First-principles data

## m-HfO2(001) on a-SiO2, Si atom (bonded to 4 O at 1.60 to 1.65 Å; 3.5 Å from the defect's centre; 4.3 Å into the amorphous SiO2 from the other interface) at interstitial H (charge +1; 6.7 Å into the amorphous SiO2 from the interface) in a stack
HSE06 ΔSCF results
remark: atoms' shifts narrowly missed their lab check; one small model of the interface; the frozen core made Si's shifts 12% too large in test molecules
Si 2p binding energy shift relative to the average inside the defect-free amorphous SiO2: 0.80 eV

## aqueous ScCl2(H2O)-OSc(OH)2(H2O) + HF + H3O⁺ reaction (Sc–O cleavage, Sc2O3 cluster model), 1 M pre-complexed etchant, +3 explicit H2O, new metal-ligand bond forms first
ωB97M-V/SMD//B3LYP-D4 results
remark: this method missed its lab check; includes the metal's uptake of water; the metal may hold too few waters; forms with a further bridge, which can be much lower, were left out
electronic energy of the reactant complex relative to the isolated reactants: -257.0 kJ mol⁻¹
electronic energy of TS1 (Sc–F bond formation) relative to the isolated reactants: -235.9 kJ mol⁻¹
ΔEel of the intermediate vs. separated reactants (scissile bond intact, new non-aqua ligand on the metal): -297.8 kJ mol⁻¹
Eel(TS2, Sc–O cleavage) − Eel(separated reactants): -243.6 kJ mol⁻¹
electronic energy ΔE of the product complex referenced to the free reactants: -268.6 kJ mol⁻¹

## Mn-doped SnO2 (P42/mnm, 4.17% of Sn sites substituted, 1.1×10²¹ cm⁻³), without spin-orbit coupling, periodic arrangement of neutral dopant atoms, undoped bulk r2SCAN cell dimensions
HSE06 on r2SCAN geometries results
remark: not checked against measurements; one dopant per cell can't show mixed charge states
number of itinerant carriers in the host bands per dopant: 0.00

## zinc-blende ZnSe (space group F-43m), Al on Zn's site next to In on Zn's site, charge 0, atom: Al with 4 Se at 2.45 to 2.58 Å and 1 In at 2.76 Å, part of the defect
HSE06 ΔSCF on r2SCAN geometries results
remark: such values missed their lab check, which had only other elements
Al 2p binding energy minus that of aluminum substituting for zinc in charge state +1: -0.79 eV

## A-type La2O3, nearest-neighbor F_O–Zr_La pair, lowest-energy configuration for each charge state
DD-r2SCAN results
remark: the supercell may bias an open shell's anisotropy; not checked against measurements
slope of defect formation energy vs. (001) biaxial tensile strain, charge state +1, Fermi level at VBM: 50 meV/%
strain derivative of the defect formation energy for uniaxial stress along [100] (tensile strain positive), charge state +1, EF at the VBM, minimum over defect orientations: -38 meV/%
max. dE_f/dε over orientations (uniaxial stress ∥ [100], tensile ε > 0, q = +1, EF = E_VBM): 43 meV/%

## O interstitial near the amorphous HfO2/amorphous In3GaZn2O8 interface, in a-HfO2 1.0 Å from interface 1, nearest neighbours 2 Hf + 1 O + 1 Zn when q = +2, 1 Hf + 1 In + 1 Zn when q = -2
r2SCAN meta-GGA results
remark: one site in one model; shallow levels aren't counted
q(EF = E_VBM), a-In3GaZn2O8: 1 e
thermodynamically stable charge state for EF at the a-In3GaZn2O8 CBM: -2 e

## rhombohedral AlLaO3 (space group R-3c), nearest-neighbor N_O–N_O pair, charge 0, atom: N with 1 N at 1.67 Å, 2 Al at 1.89 to 2.10 Å and 4 La at 2.50 to 2.99 Å, part of the defect
r2SCAN meta-GGA results
QTAIM atomic charge of N in the ground state: -1.43 e

## AlH(CH3)2* → AlH(CH3)* + CH3* over CoAl(110) terminated by Al and Co, CH2CHCH2 precoverage 3.3 nm⁻², simulation cell of 0.91 nm² in the surface plane
harmonic transition-state theory on RPBE//rev-vdW-DF2 results
remark: the saddle has no imaginary mode on a rigid slab; the barrier may be too low, as DFT didn't follow the whole path
log10 kf(200 °C) in s⁻¹: -0.2
log10 kf(300 °C) in s⁻¹: 2.0
log10 kf(400 °C) in s⁻¹: 3.6
log10(k_rev/s⁻¹) at 300 °C, per site at unit coverages: -5.3
log₁₀ of the reaction probability per gas-surface collision at 300 °C, without blocking by the layer: -6.9